DFT results

PBEsol gives the Si monovacancy on the mixed Mo–Si termination of C11b MoSi2(103) (ideal cut) (remark: not checked against measurements; this ideal face wouldn't be stable in equilibrium; may not be converged with the cell's size) an effective formation energy at 300 °C relative to the stoichiometric bulk crystal of 1.41 eV.